ZnNi₄O₅(100) slab (C2/m, monoclinic), 12.8 Å film | DFT (PBEsol) (remark: not the ground state; doubtful) | workfunction: 5.8 eV